DFT results

compound; symmetry; system; method; volume [Å³/atom]
orthorhombic intermetallic YZn2Tl; #63; -; PBEsol; 20.0
trigonal Pt2Co3Si4 (platinum cobalt silicide); #156; -; PET-OMat-S (machine-learned potential); 14.0
monoclinic In2Sb2S3Te3; #10; -; rev-vdW-DF2; 27.5
tetragonal YCr4C4 (yttrium chromium carbide); #87; -; PBEsol; 10.5
cubic Tl2RhF6 (thallium rhodium fluoride); #225; -2% uniaxial strain along [110]; r²SCAN; 17.2
Al5P2As3; I-4m2; at 1 GPa; r²SCAN; 21.6
monoclinic ZrTiGeSi3; #5; +2.4% uniaxial strain along [001]; r²SCAN; 16.0
TiNiC2; P4/nmm; -; PBEsol; 9.1